LaLiSTe in R-3m by HSE12s → lowest zone-center optical phonon frequency (negative if imaginary) 53.72 cm⁻¹
HgGa4Sb4Te in R3m, +1% uniaxial strain along [11-20] by PET-OMat-S (machine-learned potential) (remark: without LO-TO splitting) → maximum zone-center phonon frequency (no LO-TO splitting) 208 cm⁻¹
Hf3TaIn8 in I4/mmm by r²SCAN+SOC → DOS within ~0.4 eV of EF 0.544 states/eV per atom, mixing energy relative to HfIn2 and TaIn2 in the P4/mmm structure 1.234 meV per atom
Ni4AgIn in Cmmm by DFT (PBEsol) → bulk elastic modulus 171 GPa
Sr2PdPtCd6 intermetallic in Amm2, no. 38 by hybrid DFT (HSE06) (remark: doubtful) → DOS within ~0.2 eV of EF 0.441 states/eV per atom
Al2GaBAs4 in Pmm2 by PBEsol+D4 → direction-averaged hole mass mh (harmonic mean) 0.189 m_e, G_Hill 49.75 GPa, VRH Young's modulus 124.6 GPa, maximum zone-centre phonon frequency ω_max of the modelled cell 591.8 cm⁻¹, Poisson's ratio νH in the Hill approximation 0.252, empirical-model Hv 7.513 GPa
NaHgInBr6 (sodium mercury indium bromide) in P312, no. 149 by DFT (PBEsol) → lowest zone-center optical phonon frequency (negative if imaginary) 23.15 cm⁻¹, direction-averaged optical dielectric constant 4.156, long-wavelength index of refraction (isotropic average) 2.039
Gd3ScO (gadolinium scandium oxide) in Pm-3m, no. 221 by HISS (remark: not the ground state) → magnetic moment per atom 4.97 μB per atom